DFT results

InGaZnO4 in the amorphous state, Zn atom (bonded to 5 O; 3.03 Å from the defect) at an O vacancy holding two H (charge +2; as one H on metal and a hydroxyl; the missing O was bonded to 3 In and 1 Zn; nearest metals Zn at 1.7 Å, In at 2.2 Å, In at 2.3 Å, In at 2.5 Å and Zn at 3.0 Å) | r²SCAN (remark: not checked against measurements; a learned potential made the glass; without the cell's charged background, about 0.2 eV higher per unit of positive charge; with the core hole its sign may differ) | initial-state Zn 1s binding energy relative to the average for zinc in the defect-free film: 0.23 eV | initial-state ΔBE(Zn 1s) vs. the same atom without the defect: 0.21 eV
amorphous In-Zn-O with In:Zn = 1:3, Zn atom (bonded to 4 O; 3.19 Å from the defect) at interstitial H (charge -1; as a hydroxyl; nearest metals Zn at 2.3 Å, Zn at 2.4 Å, In at 2.7 Å, Zn at 2.7 Å and Zn at 2.8 Å) | r²SCAN (remark: not checked against measurements; a learned potential made the glass; it may ionize in a larger cell; metals trap two of the electrons, and in HSE06 such forms are almost never as stable as charge +1; without the cell's charged background, about 0.2 eV higher per unit of positive charge; with the core hole its sign may differ) | initial-state Zn 1s binding energy relative to the average for zinc in the defect-free film: 0.23 eV | initial-state ΔBE(Zn 1s) vs. the same atom without the defect: -0.04 eV
a-InGaZnO (In:Ga:Zn = 1:1:2), Zn atom (bonded to 5 O; to 4 O without the defect; 2.47 Å from the defect) at interstitial H (charge +1; as a hydroxyl; nearest metals Zn at 2.2 Å, Zn at 2.4 Å, Zn at 2.5 Å, Ga at 2.5 Å and In at 2.7 Å) | r²SCAN (remark: not checked against measurements; a learned potential made the glass; without the cell's charged background, about 0.2 eV higher per unit of positive charge; with the core hole its sign may differ) | initial-state Zn 1s binding energy relative to the average for zinc in the defect-free film: 0.22 eV | initial-state ΔBE(Zn 1s) vs. the same atom without the defect: -0.07 eV
amorphous In-Ga-Zn oxide (In:Ga:Zn = 4:2:3), Zn atom (neighbours O at 1.93, 1.95, 2.02 and 2.05 Å; nearest metal In at 3.04 Å; 2.35 Å from the defect) at interstitial H (charge +1; as a hydroxyl; nearest metals Zn at 2.4 Å, Zn at 2.5 Å, Ga at 2.6 Å, In at 2.7 Å and In at 2.8 Å) | r²SCAN (remark: not checked against measurements; a learned potential made the glass; without the cell's charged background, about 0.2 eV higher per unit of positive charge; with the core hole its sign may differ) | initial-state Zn 1s binding energy relative to the average for zinc in the defect-free film: 0.26 eV | initial-state ΔBE(Zn 1s) vs. the same atom without the defect: 0.28 eV